Simulation summary

MgCu5 (space group P6/mmm), neutral Cu vacancy (12-fold site), 36-atom cell, Cu-rich
functional: r²SCAN+rVV10
energy of formation: 1.08 eV

Ta3WRu2 (space group P4/mmm), (101) surface, 9.0 Å film
functional: HISS
density of states N(E) averaged over approximately E_F ± 0.2 eV: 0.474 states/eV per atom

anti-bixbyite zinc nitride, Co incorporated on the Zn sublattice, 1/24 substitution
functional: DFT-PBEsol
total magnetic moment per cell: 3.074 μ_B
largest local magnetic moment (spin contribution): 2.116 μ_B

SrAg5Se4 (space group Immm, no. 71), neutral Se vacancy (4-fold site), 30-atom host supercell, chemical potentials taken from the elemental phases
functional: DFT-HSE06
remark: doubtful: it includes the strain energy of another functional's geometry
energy of formation: 0.64 eV

Ba2GaSnAs (space group P21/m)
functional: SevenNet-0 (machine-learned potential)
atomic volume: 37.0 A^3/atom

Sr2AsI (space group R-3m, no. 166)
functional: GLLB-SC
calculated E_g: 3.26 eV

SrCuBi (space group P-6m2, no. 187)
functional: MN12-SX
density of states N(E) averaged over approximately E_F ± 0.4 eV: 0.133 states/eV per atom

Mg3Ru2PtSn3 (space group P-62m)
functional: DFT-PBEsol
bulk modulus B_0: 118 GPa